{"compound": "Ag3NbSe3Te", "space_group": "R3m, No. 160", "method": "PET-OMAD-S (machine-learned potential)", "elastic constant C44 [GPa]": 15.19, "Poisson's ratio (Hill average)": 0.291, "longitudinal speed of sound in a polycrystal [km/s]": 2.685, "transverse speed of sound in a polycrystal [km/s]": 1.458, "elastic Debye temperature [K]": 157.9}
{"compound": "TiFeCoIn", "space_group": "F-43m, No. 216", "method": "vdW-DF2", "remark": "without LO-TO splitting", "top optical phonon [cm⁻¹]": 219}